Fm-3m CaF2(111) on P63/mmc WSe2(0001) by r2SCAN+rVV10 with HSE06 band edges => VBO (CaF2 − WSe2) -4.45 eV, CBO (CaF2 − WSe2) 3.62 eV